{"compound": "m-HfO2", "system": "Al_Hf-Sn_Hf associate", "method": "HSE06", "remark": "the host may rearrange around Al_Hf–Sn_Hf(+1); the host may rearrange around Al_Hf(+1)", "binding energy (positive if they attract) (Al_Hf(+1) + Sn_Hf(0) → Al_Hf–Sn_Hf(+1)) [eV]": 0.16}